Computed values

Compound	Space group	Theory	Mass per unit volume [g/cc]	Decomposition energy ΔE_d (compound minus competing phases) [meV per atom]	Energy of cohesion [eV atom⁻¹]
Sr2Mn3FeAs4	Cm	DFT-r2SCAN	5.09	40	3.76